First-principles data

At the PBEsol level, Si: silicon with 1 B and 2 P added, and 2 Si removed, in charge state +1, structure 997fb9 shows an energy relative to the initial configuration of 0.62 eV.